DFT results

r2SCAN, with independent particles gives Co$_3$RuB$_4$ (Pm) (gap: HSE06, wavelength: 248, period: 100, width: 30, height: 150) a film n at 248 nm of 2.52 and an imaginary refractive index k of the film at 248 nm of 2.16.

r2SCAN with the gap of HSE06, with independent particles gives Pb$_2$Rh$_2$O$_7$ (Fd$\bar{3}$m) (gap: HSE06, wavelength: 248, period: 100, width: 30, height: 150) a film n at 248 nm of 1.92 and an imaginary refractive index k of the film at 248 nm of 1.25.

r2SCAN with the gap of HSE06, with independent particles gives Tl$_2$Nb$_2$O$_7$ (Imma) (gap: HSE06, wavelength: 248, period: 100, width: 30, height: 150) a film n at 248 nm of 3.14 and an imaginary refractive index k of the film at 248 nm of 1.78.